## thermal ALD of rhodium on Rh(111) with [RhCl(CO)2]2 as the precursor and NH3 as the co-reactant, doses: 10 Pa for 2 s then 100 Pa for 10 s, with 5 s purges
a mean-field microkinetic model on optB88-vdW//rev-vdW-DF2 (worse than guessing on published processes) results
remark: this model missed its lab check; depends on steps whose barriers are unknown; the model has no sink for the precursor's carbon, so any that stays limits growth; no growth of Rh; that may be false, as this functional puts deposition too far uphill
net Rh GPC at 100 °C: 0.00 atoms/nm²